Calculated properties

Ru diffusion along the Σ5 (310)[001] symmetric tilt grain boundary in fcc Rh was studied in r²SCAN (remark: this method missed its lab check; may depend on the cell's width), where its Ru interstitial(cy) migration barrier along [1$\bar{3}$0] equals 0.50 eV.